Calculated properties

Calculations on tetragonal SnNbGe2 in P-4m2, tetragonal with RPBE yield an elastic constant C13 of 45.84 GPa, an elastic constant C33 of 64.25 GPa, an elastic constant C44 of 5.57 GPa, a ν (Hill average) of 0.441, an aggregate compressional wave velocity V_P of 3.442 km s⁻¹ and a polycrystalline shear wave velocity of 1.116 km s⁻¹.
Calculations on rhombohedral NaBiHf2O6 in R3, rhombohedral with DFT-PBEsol yield an elastic constant C13 of 71.07 GPa, an elastic constant C33 of 176.3 GPa, an elastic constant C44 of 71.26 GPa, a ν (Hill average) of 0.262, an aggregate compressional wave velocity V_P of 5.019 km s⁻¹ and a polycrystalline shear wave velocity of 2.852 km s⁻¹.
Calculations on trigonal ScAlP2 in P3m1, trigonal with DFT (LDA) yield an elastic constant C13 of 63.04 GPa, an elastic constant C33 of 107.6 GPa, an elastic constant C44 of 8.95 GPa, a ν (Hill average) of 0.402, an aggregate compressional wave velocity V_P of 6.270 km s⁻¹ and a polycrystalline shear wave velocity of 2.540 km s⁻¹.
With DFT-PBE, we obtain for tetragonal TaCo2Al in P4/mmm, tetragonal an elastic constant C13 of 147.7 GPa, an elastic constant C33 of 305.2 GPa, an elastic constant C44 of 117.0 GPa, a ν (Hill average) of 0.299, an aggregate compressional wave velocity V_P of 5.561 km s⁻¹ and a polycrystalline shear wave velocity of 2.979 km s⁻¹.
With revPBE, we obtain for trigonal Ag2ScAlO4 in P-3m1, trigonal an elastic constant C13 of 61.53 GPa, an elastic constant C33 of 351.9 GPa, an elastic constant C44 of 12.62 GPa and a ν (Hill average) of 0.352.
Calculations on tetragonal KAgTe in P4/nmm, tetragonal with DFT-PBE yield an elastic constant C13 of 16.33 GPa, an elastic constant C33 of 33.80 GPa and an elastic constant C44 of 9.37 GPa.
Calculations on trigonal BaNa2S2 in P-3m1, trigonal with DFT-PBEsol yield an elastic constant C13 of 25.32 GPa, an elastic constant C33 of 57.21 GPa, an elastic constant C44 of 24.61 GPa, a ν (Hill average) of 0.259, an aggregate compressional wave velocity V_P of 4.574 km s⁻¹ and a polycrystalline shear wave velocity of 2.610 km s⁻¹.
With optB86b-vdW, we obtain for hcp Ru an elastic constant C13 of 186.2 GPa, an elastic constant C33 of 682.4 GPa, an elastic constant C44 of 197.6 GPa, a ν (Hill average) of 0.243, an aggregate compressional wave velocity V_P of 7.012 km s⁻¹ and a polycrystalline shear wave velocity of 4.084 km s⁻¹. As measured, Ru (P63/mmc) has a C13 of 168.2 GPa (hcp), a C33 of 624.2 GPa (hcp, single crystal, 298 K), a C44 of 181 GPa (hexagonal, single crystal, 298 K), a Poisson's ratio of 0.25 (hcp), a longitudinal speed of sound of 6530 m/s, or 6.53 km/s and a transverse speed of sound of 3668 m/s (polycrystal, 293 K).
With DFT-r2SCAN, we obtain for NiAs-type TiAs in P63/mmc, hexagonal (started as NiAs type) an elastic constant C13 of 104.0 GPa, an elastic constant C33 of 216.4 GPa, an elastic constant C44 of 117.5 GPa, an energy relative to the P63/mmc phase of 6.62 meV per atom, a ν (Hill average) of 0.253 and an aggregate compressional wave velocity V_P of 6.232 km s⁻¹.
With DFT-PBE, we obtain for tetragonal NaPb in P4/mmm, tetragonal an elastic constant C13 of 14.33 GPa, an elastic constant C33 of 32.28 GPa, an elastic constant C44 of 11.55 GPa, a ν (Hill average) of 0.275, an aggregate compressional wave velocity V_P of 2.396 km s⁻¹ and a polycrystalline shear wave velocity of 1.335 km s⁻¹.
With DFT-PBEsol, we obtain for gamma-MoC in P-6m2, hexagonal an elastic constant C13 of 178.3 GPa, an elastic constant C33 of 901.5 GPa, an elastic constant C44 of 276.0 GPa, a ν (Hill average) of 0.218, an aggregate compressional wave velocity V_P of 9.032 km s⁻¹ and a polycrystalline shear wave velocity of 5.424 km s⁻¹. When MoC (hexagonal) is measured, the Poisson's ratio is 0.204.
With DFT (LDA), we obtain for tetragonal MoSiC2 in P-4m2, tetragonal an elastic constant C13 of 186.0 GPa, an elastic constant C33 of 363.5 GPa and an elastic constant C44 of 61.62 GPa.
With DFT (LDA), we obtain for tetragonal Na2MgZnAs2 in P-4m2, tetragonal an elastic constant C13 of 22.39 GPa, an elastic constant C33 of 76.60 GPa and an elastic constant C44 of 21.32 GPa.
With DFT-PBE, we obtain for rhombohedral Zn2Cd2SeTe3 in R3m, rhombohedral an elastic constant C13 of 25.54 GPa, an elastic constant C33 of 75.81 GPa, an elastic constant C44 of 15.24 GPa, a ν (Hill average) of 0.313, an aggregate compressional wave velocity V_P of 3.445 km s⁻¹ and a polycrystalline shear wave velocity of 1.796 km s⁻¹.
Calculations on tetragonal ZrHfN2 in P4/mmm, tetragonal with DFT-PBE yield an elastic constant C13 of 114.1 GPa, an elastic constant C33 of 566.0 GPa, an elastic constant C44 of 117.1 GPa, a ν (Hill average) of 0.255, an aggregate compressional wave velocity V_P of 6.684 km s⁻¹ and a polycrystalline shear wave velocity of 3.834 km s⁻¹.
With DFT-PBEsol, we obtain for tetragonal HfGeN2 in P4/mmm, tetragonal an elastic constant C13 of 110.3 GPa, an elastic constant C33 of 388.3 GPa, an elastic constant C44 of 46.91 GPa, a ν (Hill average) of 0.321, an aggregate compressional wave velocity V_P of 5.614 km s⁻¹ and a polycrystalline shear wave velocity of 2.882 km s⁻¹.
Calculations on trigonal B6As5N in P31m, trigonal with GFN1-xTB (tight binding) yield an elastic constant C13 of 46.15 GPa, an elastic constant C33 of 461.4 GPa, an elastic constant C44 of 122.4 GPa, a ν (Hill average) of 0.174, an aggregate compressional wave velocity V_P of 8.434 km s⁻¹ and a polycrystalline shear wave velocity of 5.301 km s⁻¹.
With DFT-PBE, we obtain for GaBi in P4/mmm an elastic constant C13 of 40.47 GPa, an elastic constant C33 of 39.55 GPa, an elastic constant C44 of 10.03 GPa, a ν (Hill average) of 0.408, an aggregate compressional wave velocity V_P of 2.469 km s⁻¹ and a polycrystalline shear wave velocity of 0.975 km s⁻¹.
With AM05, we obtain for Mg2Zn3Se5 in R3m an elastic constant C13 of 34.10 GPa, an elastic constant C33 of 95.63 GPa, an elastic constant C44 of 16.95 GPa, a ν (Hill average) of 0.331, an aggregate compressional wave velocity V_P of 4.321 km s⁻¹ and a polycrystalline shear wave velocity of 2.171 km s⁻¹.
With DFT (LDA), we obtain for tetragonal CdHgI4 in P-4m2, tetragonal an elastic constant C13 of 13.36 GPa, an elastic constant C33 of 18.51 GPa and an elastic constant C44 of 8.55 GPa.
With DFT-PBEsol, we obtain for rhombohedral Li2TaNbO6 in R-3, rhombohedral an elastic constant C13 of 105.0 GPa, an elastic constant C33 of 285.4 GPa, an elastic constant C44 of 111.4 GPa, a ν (Hill average) of 0.227, an aggregate compressional wave velocity V_P of 6.835 km s⁻¹ and a polycrystalline shear wave velocity of 4.062 km s⁻¹.
With DFT-r2SCAN, we obtain for tetragonal MoTiN2 in P4/mmm, tetragonal an elastic constant C13 of 164.9 GPa, an elastic constant C33 of 602.9 GPa, an elastic constant C44 of 103.5 GPa, a ν (Hill average) of 0.329, an aggregate compressional wave velocity V_P of 8.213 km s⁻¹ and a polycrystalline shear wave velocity of 4.149 km s⁻¹.
Calculations on Y3Sc2InN6 in P3m1 with DFT-r2SCAN yield an elastic constant C13 of 89.95 GPa, an elastic constant C33 of 365.9 GPa, an elastic constant C44 of 109.8 GPa, a ν (Hill average) of 0.231, an aggregate compressional wave velocity V_P of 7.676 km s⁻¹ and a polycrystalline shear wave velocity of 4.539 km s⁻¹.
With DFT-PBEsol, we obtain for trigonal GeSiC2 in P3m1, trigonal an elastic constant C13 of 55.35 GPa, an elastic constant C33 of 502.5 GPa and an elastic constant C44 of 141.9 GPa.